Computed values

Mg2Ir3Sn [R-3m] | DFT-r2SCAN | interband imaginary permittivity ε″ at 3 eV: 11 | interband imaginary permittivity ε″ at 5 eV: 5.9
In2Rh3Y [P-3m1] | DFT-r2SCAN | interband imaginary permittivity ε″ at 3 eV: 12 | interband imaginary permittivity ε″ at 5 eV: 7.5
VP2S6 [P1] | r2SCAN+rVV10 | CB effective mass mn* within the layers: 2.1 m_e | electron density-of-states effective mass: 2.1 m_e | effective density of states at the conduction band edge at 300 K: 7.5e+19 per cm³ | gap to the next-higher conduction band in the same spin channel: 0.16 eV | energy separation to the opposite-spin conduction band minimum: 0.84 eV | mh: 2.6 m_e
Al3PtPdNiZr3 [P-6] | DFT-r2SCAN | density of states at the Fermi energy including spin-orbit interaction: 0.27 per eV per atom
TcRb2Cl4F2 [C2/m] | r2SCAN+rVV10 | Vzz(Rb): -2.63 ×10²¹ V/m² | quadrupole asymmetry parameter for rubidium: 0.96 | abs(CQ) for Rb: 8.49 MHz | highest-frequency Rb NQR line: 4.86 MHz | Vzz(Tc): -8.14 ×10²¹ V/m² | quadrupole asymmetry parameter for technetium: 0.02
Co2HfAl [Fm-3m] | r2SCAN with spin–orbit coupling | orbital magnetic moment of cobalt with spins along c: 0.049 μB | m_orb(Co) for M ∥ a: 0.045 μB
AgBiC2O6 [C2/c] | DFT-r2SCAN | average Bader volume of Ag: 21.6 Å3 | average Bader volume of Bi: 17.1 Å3 | average Bader volume of C: 3.1 Å3 | average Bader volume of O: 14.4 Å3
HfWMn [Imma] | DFT-r2SCAN | plasma frequency ωp: 3.00 eV | Fermi velocity vF (rms): 3.61 ×10⁵ m/s | ρ·λ: 20.3 ×10⁻¹⁶ Ω m² | minimum plasma energy ħω_p: 1.70 eV | maximum plasma energy ħω_p: 3.49 eV | ρλ along the most favorable axis: 15.0 ×10⁻¹⁶ Ω m²
NiK3O2 [P42/mnm] | DFT-r2SCAN | computed band gap: 0.8 eV
VCrB2 [Amm2] | DFT-r2SCAN | N_3d(EF) of V in states/(eV·V atom): 0.94 | N_3d(EF) of Cr in states/(eV·Cr atom): 1.05 | N_2p(EF) of B in states/(eV·B atom): 0.085
InZr2ScN [P4/mmm] | DFT-r2SCAN | D(EF): 0.59 per eV per atom
Cs5CuP2 [P63/mmc] | r2SCAN+rVV10 shifted to the HSE06 gap | n⊥c (λ = 589 nm): 2.72 | refractive index along the c axis at 589 nm: 3.13